First-principles data

PrCr₂B₆ (space group Immm, No. 71) / DFT (r2SCAN) / largest spin moment within a sphere without 4f moments: 1.18 μB
DyFe₅P₃ (space group Pnma, No. 62) / DFT (r2SCAN) / largest spin moment within a sphere without 4f moments: 2.91 μB / mean spin splitting in the top 1 eV of filled states: 0.023 eV / mean spin splitting in the bottom 1 eV of empty states: 0.015 eV / largest spin polarisation of a current: 6 % / best other order less best altermagnet: 26 meV per magnetic atom
double perovskite LiSm₂IrO₆ / DFT (r2SCAN) / largest spin moment within a sphere without 4f moments: 0.80 μB / best other order less best altermagnet: -21 meV per magnetic atom
SmMn₂Si₂ (space group I4/mmm, No. 139) / DFT (r2SCAN) / largest spin moment within a sphere without 4f moments: 3.35 μB
Pr₆CoBr₁₀ (space group P1̄, No. 2) / r2SCAN+rVV10 / largest spin moment within a sphere without 4f moments: 0.67 μB
Ba₂PrRuO₆ (space group C2/m, No. 12) / DFT (r2SCAN) / largest spin moment within a sphere without 4f moments: 1.60 μB
double perovskite Ba₂HoRuO₆ / DFT (r2SCAN) / largest spin moment within a sphere without 4f moments: 1.57 μB
ErCu(TeO₃)₂Br (space group P2₁/c, No. 14) / r2SCAN+U / largest spin moment within a sphere without 4f moments: 0.71 μB / best other order less best altermagnet: -3.8 meV per magnetic atom
Er₂CoAl₃ (space group P6₃/mmc, No. 194) / DFT (r2SCAN) / largest spin moment within a sphere without 4f moments: 1.23 μB / best other order less best altermagnet: -37 meV per magnetic atom
NdFe₄B₄ (space group P4₂/n, No. 86) / DFT (r2SCAN) / largest spin moment within a sphere without 4f moments: 1.82 μB / best other order less best altermagnet: -81 meV per magnetic atom
Ho₂CrS₄ (space group Pca2₁, No. 29) / DFT (r2SCAN) / largest spin moment within a sphere without 4f moments: 3.42 μB / mean spin splitting in the top 1 eV of filled states: 0.003 eV / mean spin splitting in the bottom 1 eV of empty states: 0.007 eV / best other order less best altermagnet: 0.8 meV per magnetic atom
TmFeO3 (space group Pnma) / r2SCAN+U / largest spin moment within a sphere without 4f moments: 3.93 μB / mean spin splitting in the top 1 eV of filled states: 0.023 eV / mean spin splitting in the bottom 1 eV of empty states: 0.007 eV / best other order less best altermagnet: 27 meV per magnetic atom